CaTiF₆ (calcium fluorotitanate) [No. 148] / HSE06 / calculated band gap 7.2 eV